Simulation summary

Within ωB97M-V//ωB97X-D3(BJ), the gas-phase dissociation GeH2(CO)⁺ → GeH2⁺ (as loosely held pieces) + CO (remark: not checked against measurements) is found to have a D(0 K) of 0.85 eV.
An O atom (bonded to 2 In and 1 Zn; 3.73 Å from the defect) at interstitial H (charge -1; as a hydroxyl; nearest metals Ga at 2.3 Å, Ga at 2.8 Å, In at 2.9 Å, Zn at 2.9 Å and In at 3.3 Å) in amorphous InGaZnO_x (In/Ga/Zn molar ratio 2/2/1) was studied in HSE06 on r²SCAN geometries (remark: such values missed their lab check; a learned potential made the glass; metals trap two of the electrons, and in HSE06 such forms are almost never as stable as charge +1; includes a lasting rearrangement of the glass), where its ¹⁷O quadrupole coupling C_Q (eQV_zz/h) equals 5.50 MHz.
gaseous Cd(OH) (name: hydroxocadmium) was studied in ωB97X-D3(BJ), where its cadmium–oxygen distance equals 2.041 Å.
Within HSE06, interstitial B in HfZrO4 in Cmmm (with the pure elements as reservoirs) (remark: a lower state may be missing; an unsure finite-size correction; not checked against measurements) is found to have a ΔE_f(q = -5) with the Fermi energy at the VBM of 28.01 eV.
the Σ5 (210)[001] symmetric tilt grain boundary in β-Sn was studied in r²SCAN (remark: this method missed its lab check; r2SCAN puts another bulk phase lower; sensitive to the k-points), where its E_GB equals 0.194 J m⁻² and its interfacial excess volume per unit area equals 0.21 Å.
Within transition-state theory on r²SCAN+rVV10, the reaction Mo(CO)6 → Mo(CO)5* + CO* at a full inhibitor layer of trimethoxy(propyl)silane (bound by Si(nPr)(OMe)3 → SiC5H13O2* + CH2O* + ½ H2; 2.0 per nm²) on clean (110) facet of W (1.48 nm² cell, gas at 10 Pa) (remark: not checked against measurements; a higher saddle may lie on the way; other bonds change too; the inhibitors move aside, over an unknown barrier; the product can fall back, so it assumes a further step that takes 1 s; with estimated vibrations) is found to have a log₁₀ of the net reaction rate per surface site (s⁻¹) at 150 °C, side reactions ignored of 4.2, a log₁₀ of the net reaction rate per surface site (s⁻¹) at 250 °C, side reactions ignored of 3.3 and a log₁₀ of the net reaction rate per surface site (s⁻¹) at 350 °C, side reactions ignored of 0.3.
An O atom (of a hydroxyl; neighbours Ga at 2.02 Å (which has 5 O), In at 2.28 Å (6 O), In at 2.33 Å (5 O); H at 0.983 Å; 0.98 Å from the defect) at interstitial H (charge +1; as a hydroxyl; nearest metals In at 2.5 Å, In at 2.7 Å, In at 2.7 Å, Ga at 2.7 Å and Ga at 2.8 Å) in amorphous InGaZnO₄ (a-InGaZnO₄) was studied in r²SCAN with a full core hole (remark: such values missed their lab check; a learned potential made the glass), where its O K-edge XAS onset shift vs. the same atom in the defect-free structure equals 1.93 eV and its ΔE_centroid (O K-edge XAS, relative to the same atom without the defect) equals 1.04 eV.
Randomly placed interstitial O atoms in Al in Fm-3m (5.8 per 100 lattice sites) was studied in PBEsol, where its density of states at the Fermi level equals 0.37 states/(eV atom).
Within r²SCAN+rVV10, a surface N atom (bonded to 2 H and Si, and to Zr of the adsorbate; donating 2 H bonds to N; 0.8 Å below the adsorbate-free surface's top heavy atom) beside intact adsorbed Zr(NMe2)4 on NH₂/NH-terminated a-Si₃N₄ (4.3 NH₂ nm⁻², 4.3 NH nm⁻²) (coverage 0.86 per nm²) (remark: one small patch, and a learned potential made the glass; the surface is metastable, as it has a lower form; partly dissociated, with a bond stretched by over 18%; a bond of the surface opens) is found to have a smallest bonded N–H distance of 1.02 Å, a longest N–H bond length of 1.05 Å, a r(N-Si) of 1.75 Å, a length of the N-Zr bond to the adsorbed species of 2.39 Å and a closest H···N contact among donated hydrogen bonds of 1.78 Å.
Within a collision-limit estimate on PBE0-D3(BJ), the gas-phase reaction Nb(CF3)Cl4 → NbCl4 + CF3 (remark: not checked against measurements) is found to have a log10 k_∞ (s⁻¹), upper bound, 200 °C of 5.1, a log10 k_∞ (s⁻¹), upper bound, 300 °C of 7.5 and a log10 k_∞ (s⁻¹), upper bound, 400 °C of 9.1.
Within HSE06 on r²SCAN+rVV10 geometries, wurtzite-type AlN doped with beryllium on 4.17% of the cation sites and oxygen on 4.17% of the anion sites (stress-free, one quasi-random Al46Be2N46O2 cell) (remark: this method missed its lab check) is found to have a calculated E_g (counting any defect levels) of 5.57 eV.
A C atom (in CH3; bonded to 3 H, and to 3 Ru of the surface) of the adsorbed product of the step InMe3 → InMe2* + Me* on bare Ru(0001) (coverage 0.99 per nm²) was studied in PBEsol ΔSCF on r²SCAN+rVV10 geometries (remark: not checked against measurements; the product may have lower forms), where its C 1s CLS (ref.: C bonded to 3 H and In in InMe3 gas, WF of adsorbate-free surface added) equals -0.07 eV.
The band of the bend of GeH bonded to three Si (2 modes per cell) at the reacting site before the step I* + H* → HI(g) (at facing atoms of two dimer rows (Si-I and Ge-H)) on H/Si(001)-(2×1) (fully covered apart from the reacting sites) (2.4 nm² cell) was studied in r²SCAN+rVV10 (remark: not checked against measurements; this method's intensities are noisy on Si and Ge, and weak ones by twofold or more), where its infrared intensity per cell for polarization perpendicular to the surface equals 0.4 km/mol.
Within LDA on r²SCAN geometries, the CTB on (111) in indium(III) phosphide in F-43m, no. 216 (a rotation twin, under 3% compressive strain along the plane's normal, counting the work against that constant stress) (remark: not checked against measurements) is found to have a planar fault energy of 14.2 mJ/m².
adsorbed WCl₆ on alpha-cristobalite SiO₂(101), 4.9 single SiOH/nm² (coverage 0.61 per nm², intact) was studied in r²SCAN+rVV10, where its slab deformation energy equals 0.05 eV, its E_def(adsorbate) equals 0.02 eV, its ΔE_int of the deformed adsorbate and slab equals -0.58 eV and its dispersion component of the adsorption energy from the nonlocal correlation functional equals -0.35 eV.
Within HISS, amorphous indium gallium zinc oxide (In:Ga:Zn = 1:1:2 in atomic ratio) with interstitial hydrogen (162-atom sample no. 7, Fermi level at the conduction band minimum, against ½H2) (remark: a learned potential made the glass; not checked against measurements; corrected for the glass's own relaxation) is found to have a formation energy E^f[X^q] of the lowest-energy site, q = +1 of -0.54 eV.
Within ωB97M-V/SMD//B3LYP-D4 with no outer waters and a literature proton hydration energy, the formation of [Ce(NO₃)(OH)(H₂O)₆]⁺(aq) from [Ce(NO₃)(H₂O)₈]²⁺(aq) with release of H⁺ and H₂O into solution (ligand, in any protonation state: nitrate) (remark: this method missed its lab check; the method's mean absolute error on like measurements is 4.1 log units) is found to have a pKa (25 °C) of 4.0 and a standard-state reaction Gibbs free energy (25 °C) of 22.7 kJ mol⁻¹.
a near-interface Si vacancy in a pseudomorphic Si₀.₇₅Ge₀.₂₅/Si(001) heterostructure (4.8 Å into the Si0.75Ge0.25 from interface 1, at a site bonded to 4 Si) was studied in HSE06 (remark: one site in one model; a nearby site is lower; a lower state of another sort isn't counted; includes a wider rearrangement of the stack; this method missed its lab check), where its position of the vertical 0 → -1 level above the top of the valence band of Si₀.₇₅Ge₀.₂₅ equals 0.69 eV, its lattice relaxation energy following the vertical 0 → -1 transition equals 0.16 eV, its position of the vertical -1 → 0 level above the top of the valence band of Si₀.₇₅Ge₀.₂₅ equals 0.37 eV, its lattice relaxation energy following the vertical -1 → 0 transition equals 0.16 eV and its ΔQ = (Σ m_i ΔR_i²)^½ between charge states 0 and -1 equals 2.8 amu^½ Å.
Cr on Ru's site in B2 RuAl in Pm-3m was studied in PBEsol (remark: not checked against measurements), where its hydrostatic strain-induced shift in formation energy at ΔV/V = -1.5% equals 19 meV, its hydrostatic strain-induced shift in formation energy at ΔV/V = +1.5% equals -22 meV, its E_f(ε) − E_f(0) for biaxial strain ε = -2% in the (001) plane equals 5 meV, its E_f(ε) − E_f(0) for biaxial strain ε = +2% in the (001) plane equals -46 meV, its ΔE^f (σ ∥ [100], ε = -1%) equals 3 meV and its ΔE^f (σ ∥ [100], ε = +1%) equals -7 meV.
Within ωB97X-D3(BJ), the gas-phase insertion NbBr5 + SiF2 → Nb(SiBrF2)Br4 is found to have a d(Nb–Br) of the broken bond in the product of 3.14 Å, a residual Nb···Br Mayer bond order in the product after cleavage of that bond of 0.30, a Nb–Si internuclear separation for the product's new bond of 2.54 Å, a Nb-Si Mayer BO (bond formed, product) of 0.94, a Si–Br internuclear separation for the product's new bond of 2.23 Å and a Si-Br Mayer BO (bond formed, product) of 1.05.
Within ωB97M-V//ωB97X-D3(BJ), the gas-phase ion-pair dissociation e⁻ + ZrCl(OH)₂ → Zr(OH)₂⁺ + Cl⁻ + e⁻ (remark: not checked against measurements) is found to have a thermodynamic threshold (T = 0 K) of 7.98 eV.
Within HSE06 on r²SCAN geometries, a Zn atom (neighbours O at 1.92, 1.97, 2.04 and 2.05 Å; nearest metal Zn at 2.87 Å; 4.65 Å from the defect) at an O vacancy (charge +1; the missing O was bonded to 2 Ga and 2 Zn; nearest metals Zn at 1.7 Å, Ga at 1.8 Å, Ga at 2.2 Å, Zn at 2.9 Å and Ga at 3.6 Å) in a-GaZnO (Ga:Zn = 1:2) (remark: a learned potential made the glass; this form is never the stable one in HSE06) is found to have a s-projected atomic spin population (PAW sphere) of 0.003 electrons, an α minus β p-electron population in the atom's PAW sphere of 0.003 electrons and a d-orbital spin population in the atom's PAW sphere of 0.001 electrons.
Within transition-state theory on optB88-vdW//r²SCAN+rVV10, MoO2Br2 adsorbed on a full inhibitor layer of acetylacetone (enol) (bound by Hacac → C5H7O2* + ½ H2; 3.3 per nm²), less one molecule per cell, on clean (110) facet of Mo (1.54 nm² cell) (remark: not checked against measurements; with estimated vibrations) is found to have an Arrhenius desorption activation energy of the intact molecule at 400 °C of 3.83 eV, a common logarithm of k_des in s⁻¹ for the molecularly adsorbed species leaving intact at 250 °C of -18.7, a common logarithm of k_des in s⁻¹ for the molecularly adsorbed species leaving intact at 400 °C of -10.5 and a common logarithm of k_des in s⁻¹ for the molecularly adsorbed species leaving intact at 550 °C of -5.3.
Within PBE0-D3(BJ)/SMD//B3LYP-D4, hydrolytic Si–N scission by liquid H2O in a Si(NH₂)₂F-NHSiH₃ cluster representing silicon nitride (3 further explicit waters, in pure water, an alternative to the lowest path found, associative path) (remark: this method missed its lab check; the vibrations don't confirm a saddle; ωB97M-V's Si-N barriers are far below those from measured etch rates) is found to have a largest free energy barrier at 25 °C measured from the reactants or any preceding minimum of 51.1 kJ mol⁻¹.